Calculated properties

We ran HSE06 on r2SCAN geometries on ZnO (P63mc) at a doping level of 2.6×10²¹ cm⁻³ (6.25% substitution of O by H) (neutral impurities periodically arranged on sites of 3m symmetry, undoped crystal's r2SCAN cell dimensions, no spin-orbit interaction) (remark: this method missed its lab check; another form is close in energy, and other methods may prefer it; the mass is rough, as the band is strongly mixed) and found that its electron effective mass from the plasma frequency is 1.01 mₑ and its intraband plasma frequency is 1.90 eV.

When InGaZnO4 (R3m) with Nb on 11.1% of the In sites (1.4×10²¹ cm⁻³) (crystal with Ga and Zn in separate layers, periodic array of neutral dopants, at the undoped r2SCAN lattice, site symmetry m, no spin-orbit coupling) is calculated with DFT-r2SCAN (remark: the same calculation in HSE06 missed its lab check; another form is close in energy, and other methods may prefer it; the mass is rough, as the band is strongly mixed), the electron effective mass from the plasma frequency is 0.589 mₑ and the intraband plasma frequency is 1.79 eV.

When GaN (P63mc) at a doping level of 2.7×10²¹ cm⁻³ (6.25% substitution of Ga by Ge) (neutral dopants arranged periodically, fixed undoped r2SCAN cell, without spin-orbit interaction) is calculated with HSE06 on r2SCAN geometries (remark: this method missed its lab check), the electron effective mass from the plasma frequency is 0.586 mₑ and the intraband plasma frequency is 2.54 eV.

When Sb-substituted InGaZnO4 (R3m, 25% of the Zn sublattice, 3.1×10²¹ cm⁻³) (Ga and Zn on separate crystal planes, periodically arranged neutral dopants, cell fixed to the undoped r2SCAN one, site point group m, spin-orbit interaction omitted) is calculated with HSE06 on r2SCAN geometries (remark: this method missed its lab check; the mass is rough, as the band is strongly mixed), the electron effective mass from the plasma frequency is 0.734 mₑ and the intraband plasma frequency is 2.40 eV.